Relaxed structures from a DFT study of Mo(CH2CHCH2)4 adsorbed on Mo(110) precovered with 2.9 CH2CHCH2 per nm²

They can include metastable forms and reference structures, such as a clean host or a free molecule. Learned potentials proposed many of the starting structures, and made any amorphous part.

A slab (C27H45Mo101), relaxed in rev-vdW-DF2 with the first 50 atoms held:
173
Lattice="13.6343 0 0 -4.5448 12.8545 0 0 0 30" pbc="T T F"
Mo 0 0 6
Mo 2.727 0 6
Mo 5.454 0 6
Mo 8.181 0 6
Mo 10.907 0 6
Mo -0.909 2.571 6
Mo 1.818 2.571 6
Mo 4.545 2.571 6
Mo 7.272 2.571 6
Mo 9.998 2.571 6
Mo -1.818 5.142 6
Mo 0.909 5.142 6
Mo 3.636 5.142 6
Mo 6.363 5.142 6
Mo 9.09 5.142 6
Mo -2.727 7.713 6
Mo 0 7.713 6
Mo 2.727 7.713 6
Mo 5.454 7.713 6
Mo 8.181 7.713 6
Mo -3.636 10.284 6
Mo -0.909 10.284 6
Mo 1.818 10.284 6
Mo 4.545 10.284 6
Mo 7.272 10.284 6
Mo 0.909 1.286 8.226
Mo 3.636 1.286 8.226
Mo 6.363 1.286 8.226
Mo 9.09 1.286 8.226
Mo 11.816 1.286 8.226
Mo 0 3.856 8.226
Mo 2.727 3.856 8.226
Mo 5.454 3.856 8.226
Mo 8.181 3.856 8.226
Mo 10.907 3.856 8.226
Mo -0.909 6.427 8.226
Mo 1.818 6.427 8.226
Mo 4.545 6.427 8.226
Mo 7.272 6.427 8.226
Mo 9.998 6.427 8.226
Mo -1.818 8.998 8.226
Mo 0.909 8.998 8.226
Mo 3.636 8.998 8.226
Mo 6.363 8.998 8.226
Mo 9.09 8.998 8.226
Mo -2.727 11.569 8.226
Mo 0 11.569 8.226
Mo 2.727 11.569 8.226
Mo 5.454 11.569 8.226
Mo 8.181 11.569 8.226
Mo 12.727 2.562 10.447
Mo -1.797 5.141 10.45
Mo 3.637 5.13 10.446
Mo 2.747 7.71 10.449
Mo 8.181 7.703 10.448
Mo -0.908 10.275 10.447
Mo 7.293 10.281 10.45
Mo 3.637 12.847 10.448
Mo 1.803 2.568 10.464
Mo 4.557 2.566 10.459
Mo 7.292 2.569 10.45
Mo 10.019 2.569 10.456
Mo 0.929 5.139 10.456
Mo 6.347 5.139 10.463
Mo 9.101 5.139 10.459
Mo 0.011 7.71 10.459
Mo 5.473 7.709 10.454
Mo 10.891 7.712 10.464
Mo -3.617 10.281 10.457
Mo 1.802 10.283 10.463
Mo 4.557 10.281 10.459
Mo -4.533 12.851 10.46
Mo -1.797 12.852 10.451
Mo 0.929 12.852 10.456
Mo 6.347 12.853 10.464
Mo 11.87 1.209 12.609
Mo 0.929 1.284 12.619
Mo 3.635 1.273 12.583
Mo 6.346 1.259 12.635
Mo 2.779 3.776 12.61
Mo 8.18 3.847 12.58
Mo 10.892 3.834 12.632
Mo 5.474 3.852 12.619
Mo 7.324 6.348 12.611
Mo -0.91 6.417 12.581
Mo 1.8 6.4 12.632
Mo 10.017 6.428 12.618
Mo -1.766 8.92 12.61
Mo 0.928 8.998 12.62
Mo 3.628 8.986 12.575
Mo 6.344 8.968 12.632
Mo -2.745 11.543 12.634
Mo 2.777 11.493 12.607
Mo 5.473 11.564 12.614
Mo 8.178 11.557 12.585
Mo 9.083 1.297 12.718
Mo -0.01 3.865 12.715
Mo 4.534 6.431 12.711
Mo 9.078 9.009 12.719
Mo -0.011 11.577 12.716
C 4.898 0.393 14.391
C 9.442 2.985 14.387
C 0.35 5.542 14.387
C 4.877 8.094 14.366
C 9.439 10.684 14.393
C 10.414 0.695 14.494
C 1.306 3.24 14.496
C 5.846 5.803 14.494
C 10.403 8.385 14.495
C 1.308 10.944 14.491
H 5.915 0.877 14.641
H 10.456 3.475 14.638
H 1.366 6.026 14.639
H 5.898 8.576 14.612
H -3.177 11.169 14.639
H 11.463 1.118 14.67
H 2.356 3.657 14.671
H 6.893 6.228 14.673
H -2.18 8.806 14.665
H 2.359 11.358 14.667
H 4.105 1.048 14.833
H 8.647 3.637 14.827
H -0.444 6.197 14.826
H 4.084 8.751 14.806
H 8.649 11.334 14.843
C 9.334 1.599 14.858
C 0.233 4.156 14.855
C 4.767 6.714 14.85
C 9.331 9.297 14.86
C 0.238 11.861 14.857
H 1.251 2.241 14.97
H 5.796 4.803 14.968
H 10.354 7.386 14.97
H 1.258 9.944 14.966
H 5.825 12.545 14.952
H 8.565 1.321 15.582
H -0.54 3.878 15.575
H 3.992 6.437 15.569
H 8.564 9.02 15.586
H -0.537 11.58 15.575
H 5.055 10.606 15.95
H 6.321 9.341 16.494
H 4.066 12.035 16.514
C 4.375 11.002 16.708
H 6.618 12.075 16.937
H 4.423 8.228 17.35
C 3.426 10.174 17.356
C 6.646 9.304 17.534
H 2.473 10.606 17.668
H 6.898 8.297 17.882
C 3.734 8.9 17.857
C 7 11.724 17.894
C 7.357 10.384 18.107
H 9.483 0.701 18.478
H 2.988 8.41 18.486
H 7.497 12.486 18.497
H 2.872 12.332 18.557
Mo 5.165 10.535 18.838
H 8.079 10.188 18.901
C 4.806 12.84 19.292
C 3.589 12.143 19.358
H 5.246 7.667 19.881
H 2.459 10.475 20.089
H 9.952 0.179 20.178
H 7.232 8.977 20.209
C 3.377 11.052 20.233
C 5.127 8.666 20.305
C 6.288 9.424 20.525
H 4.226 8.809 20.896
C 6.254 10.794 20.877
H 7.206 11.332 20.861
H 3.713 11.088 21.269
H 5.555 11.164 21.627

A slab (C15H25Mo100), relaxed in rev-vdW-DF2 with the first 50 atoms held:
140
Lattice="13.6343 0 0 -4.5448 12.8545 0 0 0 30" pbc="T T F"
Mo 0 0 6
Mo 2.727 0 6
Mo 5.454 0 6
Mo 8.181 0 6
Mo 10.907 0 6
Mo -0.909 2.571 6
Mo 1.818 2.571 6
Mo 4.545 2.571 6
Mo 7.272 2.571 6
Mo 9.998 2.571 6
Mo -1.818 5.142 6
Mo 0.909 5.142 6
Mo 3.636 5.142 6
Mo 6.363 5.142 6
Mo 9.089 5.142 6
Mo -2.727 7.713 6
Mo 0 7.713 6
Mo 2.727 7.713 6
Mo 5.454 7.713 6
Mo 8.181 7.713 6
Mo -3.636 10.284 6
Mo -0.909 10.284 6
Mo 1.818 10.284 6
Mo 4.545 10.284 6
Mo 7.272 10.284 6
Mo 0.909 1.286 8.226
Mo 3.636 1.286 8.226
Mo 6.363 1.286 8.226
Mo 9.089 1.286 8.226
Mo 11.816 1.286 8.226
Mo 0 3.856 8.226
Mo 2.727 3.856 8.226
Mo 5.454 3.856 8.226
Mo 8.181 3.856 8.226
Mo 10.907 3.856 8.226
Mo -0.909 6.427 8.226
Mo 1.818 6.427 8.226
Mo 4.545 6.427 8.226
Mo 7.272 6.427 8.226
Mo 9.999 6.427 8.226
Mo -1.818 8.998 8.226
Mo 0.909 8.998 8.226
Mo 3.636 8.998 8.226
Mo 6.363 8.998 8.226
Mo 9.089 8.998 8.226
Mo -2.727 11.569 8.226
Mo 0 11.569 8.226
Mo 2.727 11.569 8.226
Mo 5.454 11.569 8.226
Mo 8.181 11.569 8.226
Mo 7.295 2.547 10.441
Mo 1.822 2.582 10.441
Mo 4.543 2.584 10.448
Mo -2.711 7.701 10.434
Mo 5.438 7.726 10.429
Mo -0.906 10.281 10.443
Mo 1.812 10.282 10.445
Mo 0.913 12.853 10.445
Mo 9.074 12.851 10.432
Mo 2.705 0.016 10.477
Mo 8.186 0.002 10.451
Mo 10.902 0.021 10.48
Mo -0.899 2.555 10.484
Mo 10.004 2.558 10.46
Mo 0.911 5.14 10.462
Mo 3.624 5.141 10.455
Mo 6.36 5.148 10.46
Mo 9.094 5.126 10.452
Mo 11.811 5.146 10.457
Mo 0.006 7.706 10.46
Mo 2.738 7.706 10.481
Mo 8.178 7.71 10.469
Mo -3.634 10.28 10.453
Mo 4.547 10.281 10.483
Mo 7.273 10.294 10.454
Mo 3.684 1.231 12.59
Mo 6.305 1.31 12.582
Mo 2.757 3.832 12.626
Mo 5.492 3.841 12.566
Mo 11.004 3.847 12.602
Mo 0.043 3.869 12.595
Mo 8.204 3.88 12.618
Mo -0.906 6.427 12.628
Mo 7.255 6.444 12.572
Mo 1.77 6.509 12.63
Mo -1.829 9.001 12.591
Mo 0.874 9.05 12.598
Mo 3.594 9.04 12.613
Mo 9.165 8.985 12.582
Mo -2.676 11.548 12.583
Mo 5.41 11.549 12.588
Mo 8.19 11.525 12.599
Mo -0.002 11.558 12.598
Mo 2.706 11.614 12.64
Mo 11.812 1.297 12.67
Mo 4.54 6.4 12.709
Mo 9.974 6.421 12.721
Mo 6.395 8.998 12.705
Mo 0.907 1.234 12.753
Mo 9.092 1.308 12.799
C 7.472 0.492 14.418
C 4.374 4.758 14.421
C 8.502 5.55 14.395
C 7.89 9.811 14.385
C 0.996 2.94 14.481
C 10.995 5.413 14.514
C 3.226 6.959 14.545
C 13.178 0.926 14.629
H 8.382 4.439 14.647
C 5.419 9.976 14.551
H 6.456 0.911 14.691
H 0.069 3.585 14.686
H 3.424 4.228 14.698
H 10.954 4.287 14.684
H 2.231 6.442 14.73
H 7.988 10.911 14.651
H 5.518 11.082 14.722
H 12.331 1.647 14.771
H 5.222 4.156 14.83
H 7.621 6.084 14.826
C 6.628 9.224 14.848
H 8.786 9.283 14.799
H 2.948 12.266 14.755
C 0.825 1.552 14.909
C 9.773 6.122 14.861
C 4.397 6.158 14.86
C 9.89 1.019 15.028
C 8.513 1.367 14.959
H 1.849 3.417 14.983
H -1.715 5.801 14.983
H 3.184 7.954 15.015
H 4.494 9.634 15.04
H 8.464 12.84 15.161
H 10.193 -0.001 15.278
H 8.168 2.315 15.379
H 10.523 1.773 15.502
H 6.625 8.383 15.545
H 1.527 1.102 15.612
H 5.159 6.514 15.558
H 9.782 6.951 15.573
